First-principles data

| Compound | Symmetry | Case | Theory | Calculated lowest direct band-gap energy E_dir [eV] |
|---|---|---|---|---|
| InPS3Se | P1, #1 | +3% uniaxial strain along [001] | revTPSS | 2.444 |